DFT results

Task: estimate the r2SCAN + T-matrix and Boltzmann transport result for the point defect Ge(C) in 3C-silicon carbide (defect charge +2, spin moment 2 μB, concentration 1·10²⁰ cm⁻³, neglecting scattering by free electrons and holes) (remark: this method missed its lab check on dopants that give free carriers; the defect's scattering is probably a little low; leaves out scattering by the defect's spin or reorientation; may not be converged in the phonon mesh; rough, as its electronic state depends on the k-points).
Answer: reduction in lattice thermal conductivity at room temperature 62 % and extra thermal resistivity at room temperature 3.2 m K/kW

Task: estimate the HSE06 (partly with r2SCAN force constants) + T-matrix and Boltzmann transport result for the point defect Fe(i) in diamond (carbon) (q = -2, n_def = 1 × 10²⁰ cm⁻³, no scattering by free carriers) (remark: the same calculation in r2SCAN missed its lab check on dopants that give free carriers; from a small supercell, whose images affect the defect strongly).
Answer: reduction in lattice thermal conductivity at room temperature 82 % and extra thermal resistivity at room temperature 1.8 m K/kW